Calculated properties

AgBaF₄ (space group Cmcm) by r2SCAN → interband ε2 (3 eV) 0.01, interband ε2 (5 eV) 0.33
Ir₂TiZrSr (space group I-4m2) by r2SCAN → interband ε2 (0.5 eV) 45, interband ε2 (0.75 eV) 26, interband ε2 (1 eV) 18, interband ε2 (1.25 eV) 16, interband ε2 (1.5 eV) 14, interband ε2 (2 eV) 16
AuIr₄La₂As₃ (space group P-4m2) by r2SCAN → interband ε2 (0.5 eV) 25, interband ε2 (0.75 eV) 27, interband ε2 (1 eV) 24, interband ε2 (1.25 eV) 28, interband ε2 (1.5 eV) 25, interband ε2 (2 eV) 19
BiMg₇ (space group Fm-3m) by r2SCAN → interband ε2 (3 eV) 6.2, interband ε2 (5 eV) 1.4
Sc₄Y₃S₈ (space group C2/m) by r2SCAN → interband ε2 (0.5 eV) 13, interband ε2 (0.75 eV) 9.0, interband ε2 (1 eV) 3.8, interband ε2 (1.25 eV) 2.1, interband ε2 (1.5 eV) 1.6, interband ε2 (2 eV) 1.3
Y3MgPd4 (space group P4/mmm) by r2SCAN → interband ε2 (3 eV) 5.3, interband ε2 (5 eV) 6.8
GaIn₂Ba₂ (space group C2/m) by r2SCAN → interband ε2 (0.5 eV) 29, interband ε2 (0.75 eV) 24, interband ε2 (1 eV) 21, interband ε2 (1.25 eV) 19, interband ε2 (1.5 eV) 19, interband ε2 (2 eV) 12
SnIn₆La (space group Cmmm) by r2SCAN → interband ε2 (3 eV) 9.8, interband ε2 (5 eV) 3.6
In₃Cu (space group Pnma) by r2SCAN → interband ε2 (3 eV) 5.7, interband ε2 (5 eV) 2.4
RuCoYSi₂ (space group I-4m2) by r2SCAN → interband ε2 (3 eV) 10, interband ε2 (5 eV) 7.7
Ga₄In₅ (space group C2/m) by r2SCAN → interband ε2 (3 eV) 6.9, interband ε2 (5 eV) 1.6
Cu₆Y₂Ca (space group P6/mmm) by r2SCAN → interband ε2 (3 eV) 9.1, interband ε2 (5 eV) 4.2
Pd₉Y₂Sb (space group P4/mmm) by r2SCAN → interband ε2 (0.5 eV) 51, interband ε2 (0.75 eV) 46, interband ε2 (1 eV) 40, interband ε2 (1.25 eV) 26, interband ε2 (1.5 eV) 23, interband ε2 (2 eV) 21
Sc6GeSb2Te3 (space group C2/m) by r2SCAN → interband ε2 (0.5 eV) 5.0, interband ε2 (0.75 eV) 3.0, interband ε2 (1 eV) 5.2, interband ε2 (1.25 eV) 8.3, interband ε2 (1.5 eV) 9.7, interband ε2 (2 eV) 12
GaRhAg₂ (space group P4/mmm) by r2SCAN → interband ε2 (3 eV) 12, interband ε2 (5 eV) 6.3
CaMg2Al2 (space group I4/mmm) by r2SCAN → interband ε2 (3 eV) 14, interband ε2 (5 eV) 2.9
PdPaP₂ (space group I4/mmm) by r2SCAN → interband ε2 (3 eV) 14, interband ε2 (5 eV) 11
PtPr (space group Cmcm) by r2SCAN → interband ε2 (0.5 eV) 33, interband ε2 (0.75 eV) 24, interband ε2 (1 eV) 13, interband ε2 (1.25 eV) 10, interband ε2 (1.5 eV) 9.8, interband ε2 (2 eV) 14
MgPtZn4 (space group F-43m) by r2SCAN → interband ε2 (0.5 eV) 0.00, interband ε2 (0.75 eV) 0.50, interband ε2 (1 eV) 5.6, interband ε2 (1.25 eV) 15, interband ε2 (1.5 eV) 29, interband ε2 (2 eV) 31
AuPd₂Sr₂ (space group Immm) by r2SCAN → interband ε2 (3 eV) 7.5, interband ε2 (5 eV) 5.1
Al₉Rh₂Y (space group I4₁/amd) by r2SCAN → interband ε2 (3 eV) 16, interband ε2 (5 eV) 10
ZnPdCoTi (space group P4mm) by r2SCAN → interband ε2 (3 eV) 19, interband ε2 (5 eV) 11
Ni₂AgTe₃ (space group P-3m1) by r2SCAN → interband ε2 (3 eV) 8.3, interband ε2 (5 eV) 6.9
Ag₂RbBr₆ (space group C2/m) by r2SCAN+rVV10 → interband ε2 (0.5 eV) 2.4, interband ε2 (0.75 eV) 0.44, interband ε2 (1 eV) 1.2, interband ε2 (1.25 eV) 1.3, interband ε2 (1.5 eV) 3.2, interband ε2 (2 eV) 1.3